Computed values

At the GGA-PBE level, YFeSi (space group P4/nmm) shows an average volume per atom of 17.7 Å^3/atom.

According to r²SCAN+rVV10, Mn2TeO6 (space group P42/mnm) has a theoretical minimum direct band gap of 0.52 eV.

According to r²SCAN+rVV10, PbCl2·2H2O (space group P1) (spin-restricted) has a formation energy from the elements of -1.19 eV/atom.

According to r2SCAN meta-GGA, YRhSi (space group P-62m) has a B_0 of 136 GPa.

At the r²SCAN+U level, NaVF3 (space group R3c) shows a site magnetic moment (max.) of 2.27 Bohr magnetons, a μ_0M_s of 0.00 T and a min(E_non-FM) − E_FM of -4 meV per magnetic atom.

According to r²SCAN+U, Lu7Cr5O18 (space group P21/c) (remark: the magnetic order is undecided) has a magnetic moment per atom of 0.10 Bohr magnetons per atom.

According to r²SCAN+rVV10, KCu2I3 (space group Cmcm) has a calculated density of 4.75 g/cc, a formation energy with respect to competing phases of 28 meV/atom and an energy of cohesion of 2.92 eV/atom.

At the r2SCAN meta-GGA level, Li2OsNbO6 (space group R-3) shows a site magnetic moment (max.) of 1.23 Bohr magnetons, a μ_0M_s of 0.00 T and a min(E_non-FM) − E_FM of -374 meV per magnetic atom.

At the r2SCAN meta-GGA level, ThFeSi (space group I41md) shows a current spin polarization along the optimal direction of 57 %, a largest altermagnetic splitting between spin-up and spin-down bands of 0.63 eV, an average altermagnetic spin splitting of 0.114 eV and an energy of the lowest non-altermagnetic order relative to the lowest altermagnetic order of 46.6 meV per magnetic atom.

At the r2SCAN meta-GGA level, YPd (space group Cmcm) shows a formation energy from the elements of -0.92 eV/atom. As measured, YPd (phase not stated) has a formation enthalpy of -190 kJ/mol (298 K, high temperature calorimetry).

According to r2SCAN meta-GGA, Na2ZnO2 (space group P21/c) has a formation energy from the elements of -1.54 eV/atom. When Na2ZnO2 (phase not stated) is measured, the formation enthalpy is -188 kcal/mol (298 K).

According to r²SCAN+rVV10, MgInBr3 (space group Pnma) has a B_0 of 21 GPa.

At the r²SCAN+U+rVV10 level, K2MnCl6 (space group Fm-3m) shows a magnetic moment per atom of 0.00 Bohr magnetons per atom.

According to r²SCAN+rVV10, RbCuCrF6 (space group Pnma) has a B_0 of 55 GPa.

At the GGA-PBE level, orthorhombic perovskite EuRhO3 shows a formation energy from the elements of -1.85 eV/atom.

According to r²SCAN+rVV10, La3MnSb5 (space group P63/mcm) has a site magnetic moment (max.) of 3.98 Bohr magnetons, a μ_0M_s of 0.18 T, a spin polarization ratio at the Fermi energy (absolute value) of 34 % and a min(E_non-FM) − E_FM of 15 meV per magnetic atom.